Computed values

Interstitial titanium (Ti$_{i}$) in silicon (Si) (net spin 2 μB at charge +2 and 3 μB at charge +1) was studied in HSE06 (remark: this level is far from its measurements; such energies were too low in their lab check), where its vertical photoluminescence energy for electron capture at charge +2 equals 0.95 eV, its Franck-Condon photoionization energy for electron release from charge +1 equals 1.07 eV, its vertical transition energy for radiative hole capture, initial charge state +1 equals 0.07 eV and its E$_{opt}$ (vertical), hole photoionization to the valence band from charge +2 equals 0.19 eV.
Within HSE06, Sn on Ga's site next to a vacancy of O in InGaZnO4 (space group P2/m) (with its cations ordered, on the O site with 2 Ga + 2 Zn neighbours at a mean 1.99 Å, net spin 0 μB at charge +3 and 1 μB at charge +2, in a metastable form at charge +3) (remark: one charge is never the lowest (negative U); the pair isn't bound at some charges; such energies were too low in their lab check) is found to have a vertical photoluminescence energy for electron capture at charge +3 of 0.65 eV and an E$_{opt}$ (vertical), hole photoionization to the valence band from charge +3 of 2.37 eV.
Within DD-r2SCAN, gold on the hafnium site (AuHf) in baddeleyite-type hafnia (net spin 0 μB at charge -1 and 1 μB at charge -2) (remark: the host also self-traps holes; such values missed their lab check) is found to have a vertical transition energy for radiative hole capture, initial charge state -2 of 2.35 eV and an E$_{opt}$ (vertical), hole photoionization to the valence band from charge -1 of 5.17 eV.
Lithium on the gallium site (LiGa) in β-gallium(III) oxide (space group C2/m, no. 12) (on the Ga site with 4 O neighbours at a mean 1.84 Å, net spin 1 μB at charge -1 and 0 μB at charge -2, in a metastable form at charge -2) was studied in r²SCAN (remark: such energies were too low in their lab check), where its vertical photoluminescence energy for electron capture at charge -1 equals 1.29 eV and its Franck-Condon photoionization energy for electron release from charge -2 equals 2.58 eV.
W on Hf's site in HfZrO4 (space group Pc) (net spin 1 μB at charge -5 and 0 μB at charge -6) was studied in HSE06 (remark: one charge is never the lowest (negative U); the same atoms are lower as another defect; a lower electronic state was found; an unsure charge correction; the host also self-traps holes; such energies were too low in their lab check), where its vertical transition energy for radiative hole capture, initial charge state -6 equals 4.44 eV.
Within DD-r2SCAN, a vacancy of N in wurtzite GaN (space group P63mc) (net spin 0 μB at charge +3 and 1 μB at charge +2) (remark: one charge is never the lowest (negative U); such values missed their lab check) is found to have a vertical photoluminescence energy for electron capture at charge +3 of 2.04 eV and an E$_{opt}$ (vertical), hole photoionization to the valence band from charge +3 of 1.65 eV.
Molybdenum on the indium site (MoIn) in bixbyite indium(III) oxide (space group Ia-3, no. 206) (on the In site with 6 O neighbours at a mean 2.19 Å, net spin 1 μB at charge +2 and 2 μB at charge +1, in a metastable form at charge +2) was studied in HISS (remark: the host also self-traps holes; such values missed their lab check), where its vertical transition energy for radiative hole capture, initial charge state +1 equals 1.39 eV and its E$_{opt}$ (vertical), hole photoionization to the valence band from charge +2 equals 3.47 eV.
Within HSE06, Os on Si's site in 4H-SiC (space group P63mc) (on the hexagonal site of Si, net spin 0 μB at charge 0 and 1 μB at charge -1) (remark: such energies were too low in their lab check) is found to have a vertical photoluminescence energy for electron capture at charge 0 of 0.08 eV, a Franck-Condon photoionization energy for electron release from charge -1 of 0.60 eV, a vertical transition energy for radiative hole capture, initial charge state -1 of 2.54 eV and an E$_{opt}$ (vertical), hole photoionization to the valence band from charge 0 of 3.06 eV.
A substitutional gallium impurity (GaC) in cubic diamond (carbon) (net spin 1 μB at charge 0 and 0 μB at charge -1) was studied in DD-r2SCAN (remark: such values missed their lab check), where its vertical photoluminescence energy for electron capture at charge 0 equals 4.20 eV, its Franck-Condon photoionization energy for electron release from charge -1 equals 4.69 eV, its vertical transition energy for radiative hole capture, initial charge state -1 equals 0.90 eV and its E$_{opt}$ (vertical), hole photoionization to the valence band from charge 0 equals 1.38 eV.
Ge on N's site in beta-Si3N4 (space group P63/m) (on the N site with 3 Si neighbours at a mean 1.73 Å, net spin 1 μB at charge +2 and 0 μB at charge +1) was studied in HSE06 (remark: one charge is never the lowest (negative U); such energies were too low in their lab check), where its vertical photoluminescence energy for electron capture at charge +2 equals 4.60 eV and its E$_{opt}$ (vertical), hole photoionization to the valence band from charge +2 equals 1.16 eV.
Within HSE06, a vacancy of O in cubic Y2O3 (space group Ia-3) (net spin 1 μB at charge +1 and 0 μB at charge 0) (remark: the host also self-traps holes; such energies were too low in their lab check) is found to have a vertical transition energy for radiative hole capture, initial charge state 0 of 3.40 eV and an E$_{opt}$ (vertical), hole photoionization to the valence band from charge +1 of 4.94 eV.
Within r²SCAN, nickel on the silicon site (NiSi) in zinc-blende GeSi (an ordered alloy, net spin 2 μB at charge 0 and 1 μB at charge -1) (remark: the same atoms are lower as another defect; the spin is unsure; such energies were too low in their lab check) is found to have a vertical photoluminescence energy for electron capture at charge 0 of 0.36 eV, a Franck-Condon photoionization energy for electron release from charge -1 of 0.54 eV, a vertical transition energy for radiative hole capture, initial charge state -1 of 0.23 eV and an E$_{opt}$ (vertical), hole photoionization to the valence band from charge 0 of 0.41 eV.
The fluorine–hydrogen complex (F$_{i}$–H$_{i}$) in quartz (silicon dioxide) (space group P3$_{2}$21, no. 154) (net spin 1 μB at charge +1 and 0 μB at charge 0, in a metastable form at charge +1) was studied in DD-r2SCAN (remark: such values missed their lab check), where its vertical photoluminescence energy for electron capture at charge +1 equals 6.99 eV and its E$_{opt}$ (vertical), hole photoionization to the valence band from charge +1 equals 3.59 eV.
Interstitial iridium (Ir$_{i}$) in sapphire (aluminum oxide) (net spin 1 μB at charge +2 and 0 μB at charge +1) was studied in HSE06 (remark: such energies were too low in their lab check), where its vertical photoluminescence energy for electron capture at charge +2 equals 1.64 eV, its Franck-Condon photoionization energy for electron release from charge +1 equals 5.49 eV, its vertical transition energy for radiative hole capture, initial charge state +1 equals 2.63 eV and its E$_{opt}$ (vertical), hole photoionization to the valence band from charge +2 equals 6.48 eV.
Within HISS, the nitrogen–silicon complex (NGe–SiGe) in germanium (Ge) (net spin 0 μB at charge +1 and 1 μB at charge 0) (remark: such values missed their lab check) is found to have a vertical photoluminescence energy for electron capture at charge +1 of 0.51 eV and an E$_{opt}$ (vertical), hole photoionization to the valence band from charge +1 of 0.55 eV.
Within DD-r2SCAN, rhodium on the zirconium site (RhZr) in baddeleyite (zirconium dioxide) (net spin 1 μB at charge 0 and 0 μB at charge -1) (remark: the host also self-traps holes; such values missed their lab check) is found to have a vertical transition energy for radiative hole capture, initial charge state -1 of 1.36 eV and an E$_{opt}$ (vertical), hole photoionization to the valence band from charge 0 of 3.02 eV.